r²SCAN gives gallium substituting for germanium (site 3 of 7) in Ge$_{7}$C in Pm (1 of 28 replaced) a density of states within about 0.4 eV of the Fermi level of 0.111 states/eV per atom.
HSE06+D3 gives a 2D sheet of Hf$_{3}$SnSe$_{8}$ in P2/m (2-layer) a calculated band gap of 0.59 eV.
r²SCAN gives a neutral In-on-Nb antisite in a sheet of InNbO3 (30-atom cell) (remark: doubtful) a work function of 5.11 eV.
SevenNet-0 (machine-learned potential) gives VIrCoAl in F$\bar{4}$3m an energy of formation of -0.62 eV/atom.
GGA-PBEsol predicts that the (110) facet of cadmium oxide (CdO) in I4/mcm (thickness t = 10.8 Å) has a surface energy of 0.66 J/m2. Experiment gives CdO (Fm-3m) a mean surface energy of 0.5 J/m² (rough surface enthalpy from heat of dissolution of powder, heat of solution calorimetry).
PET-MAD-S 1.6 (machine-learned potential) gives the neutral germanium vacancy (site 2 of 7) in SnGe$_{11}$ in Pmm2 (Ge-rich limit, 24-atom supercell) a defect formation energy of 1.96 eV.
r²SCAN predicts that the (110) facet of WCo$_{2}$Al in P4/mmm (thickness t = 3.8 Å) has a mean distance to the nearest neighbour of 2.444 Å, a distance between the film's outermost nuclei of 2.219 Å and a shortest distance between two atoms of 2.436 Å.
r²SCAN predicts that a (001)-oriented film of MgAs$_{2}$ (t ≈ 8 Å, outermost As atoms replaced with Bi) has an ionization energy of 4.39 eV.
r²SCAN gives neutral antisite iridium on the tantalum sublattice in Ta$_{2}$IrAl$_{3}$ in P6$_{3}$/mmc (36-site supercell, all Δμ = 0 relative to the elemental phases) a defect formation energy of 0.16 eV.
r²SCAN gives Hg substituting for Al (site 2 of 3) in GaAl5P6 in R3 (1 in 20) a lattice constant a of 6.706 Å, a lattice constant c of 19.11 Å, a mean distance from the doped site to its 4 nearest neighbours of 2.518 Å and a change in volume per atom of 0.788 %.
TM gives zirconium substituting for hafnium in Hf$_{2}$Ta$_{2}$V$_{3}$C$_{7}$ in R$\bar{3}$m (doped with 25% zirconium) a density of states within about 0.4 eV of the Fermi level of 0.432 states/eV per atom.
PBEsol+SOC predicts that phosphorus substituting for oxygen (site 3 of 4) in MgZn$_{3}$O$_{4}$ in Pmc2$_{1}$ (1 of 16 replaced) (remark: doubtful) has a net spin moment of the cell of 0.125 μB and a largest spin moment on one atom of 0.031 μB.
r²SCAN gives HfTiMn$_{2}$Cu$_{8}$Ga$_{4}$ in I4/mmm a density of states within about 0.4 eV of the Fermi level of 0.313 states/eV per atom, a spin polarisation near the Fermi level of 11.18 %, a largest spin moment on one atom of 3.943 μB and an energy of mixing from TiMnCu4Ga2 and HfMnCu4Ga2 in the P4/mmm structure of 1.152 meV/atom.
PBEsol+DMFT gives the (110) facet of Rh$_{8}$Co in I4/mmm (thickness t = 11.3 Å) (remark: not the ground state) a largest lasting moment of a d shell in the paramagnet of 1.011 μB, a largest instantaneous moment of a d shell of 1.760 μB and a mass enhancement of the quasiparticles of 1.513.
HSE gives BaSrCuGe in R3m a calculated band gap of 0.00 eV.
HSE12 predicts that SrCa$_{3}$Pd$_{4}$Ag$_{4}$ in Pmm2 has a density of states within about 0.4 eV of the Fermi level of 0.260 states/eV per atom and an energy of mixing from CaPdAg and SrPdAg in the Imma structure of 0.666 meV/atom.
r²SCAN gives the (010) facet of Mg$_{2}$CdSe$_{3}$ in Cc (thickness t = 19.0 Å) an electron affinity of 3.81 eV.
r²SCAN predicts that neutral antisite yttrium on the zinc sublattice in Y$_{3}$ZnGa$_{2}$ in P$\bar{3}$m1 (periodic cell with 36 atoms) has a density of states within about 0.4 eV of the Fermi level of 0.658 states/eV per atom.
optPBE-vdW predicts that TaNbC in P3m1 has a density of states within about 0.4 eV of the Fermi level of 0.363 states/eV per atom.
PBEsol+DMFT predicts that vanadium substituting for chromium in LaCr$_{2}$P$_{2}$ in I4/mmm (1 of 10 replaced) has a largest lasting moment of a d shell in the paramagnet of 1.048 μB and a largest instantaneous moment of a d shell of 2.208 μB.
MS1 predicts that the (100) facet of TiCrN in P4/nmm (thickness t = 5.9 Å) (remark: doubtful: it includes the strain energy of another functional's geometry) has a surface energy of 2.96 J/m2.
vdW-DF predicts that the (100) surface of Ru2CuO6 in P42/mnm (4.5 Å film) has a density of states within about 0.2 eV of the Fermi level of 0.700 states/eV per atom.
r²SCAN predicts that the (10$\bar{1}$1) facet of Co$_{3}$Al$_{4}$ in R$\bar{3}$m (thickness t = 10.2 Å) has a density of states within about 0.2 eV of the Fermi level of 0.544 states/eV per atom, a spin polarisation near the Fermi level of -27.81 % and a largest spin moment on one atom of 1.331 μB.
r2SCAN+D3(BJ) gives a 2D sheet of tin sesquiselenide (Sn$_{2}$Se$_{3}$) in P$\bar{3}$m1 (2-layer) a cleavage energy of 0.35 J/m2.
r²SCAN gives neutral oxygen at an interstitial site in Sn$_{3}$Si$_{5}$ in Pm (Sn-rich limit, 32-atom supercell) a defect formation energy of -2.90 eV.
GGA-PBEsol predicts that the (11-20) surface of NiB4 in R-3m (10.1 Å film) has a surface energy of 2.52 J/m2.
GGA-PBEsol predicts that copper substituting for magnesium in MgAgCl$_{3}$ in P$\bar{3}$1m (1 of 6 replaced) has a net spin moment of the cell of 0.998 μB and a largest spin moment on one atom of 0.476 μB.
HSE gives InGa$_{3}$Al$_{4}$As$_{8}$ in C2 a calculated widest gap near the Fermi level of 1.663 eV and a calculated gap between filled and empty levels of 1.663 eV.
GGA-PBEsol predicts that As substituting for Sb in Na2AuSb in Cmcm (1 in 8) has a substitution energy of -0.08 eV.
r²SCAN predicts that a neutral Na vacancy in a sheet of Na2HfI6 (36-atom cell) has a net spin moment of the cell of 1 μB and a largest spin moment on one atom of 0.082 μB.
r²SCAN predicts that Mn$_{2}$PtCu in F222 (remark: not the ground state) has a lattice constant a of 5.384 Å, a lattice constant b of 5.384 Å, a lattice constant c of 7.824 Å, a density of 10.79 g/cm³, a mean distance to the nearest neighbour of 2.692 Å and a mean distance from Cu to its 12 nearest neighbours of 2.717 Å.
r²SCAN predicts that the (110) facet of Hf$_{4}$PdCu in P4/mmm (thickness t = 6.7 Å) has a mean distance to the nearest neighbour of 2.746 Å, a distance between the film's outermost nuclei of 4.372 Å and a shortest distance between two atoms of 2.689 Å.